| crystal | space group | case | method | result |
|---|---|---|---|---|
| niobium oxide dibromide | No. 5 | gap: HSE06, wavelength: 473, thickness: 500 | r²SCAN+D4 with independent particles and HSE06's gap | IPA optical dielectric constant 5.49 |
| CaLa$_{2}$GeI$_{4}$ | No. 164 | gap: G0W0, wavelength: 1064, thickness: 500 | r²SCAN+rVV10 with independent particles and G0W0's gap | IPA optical dielectric constant 7.91 |
| cesium antimony bromide | No. 164 | - | r²SCAN+rVV10 with independent particles and HSE06's gap | IPA optical dielectric constant 4.77; variation of the optical absorption onset with polarisation 0.28 eV; theoretical maximum solar cell efficiency for a film 50 nm thick 7.7 %; α(589 nm) 0.00 per μm |
| RbSn$_{2}$F$_{5}$ | No. 8 | - | an independent-particle absorption spectrum (r²SCAN+rVV10, shifted to HSE06's gap) | IPA optical dielectric constant 3.60; variation of the optical absorption onset with polarisation 0.01 eV; calculated optical absorption edge minus bandgap 0.52 eV |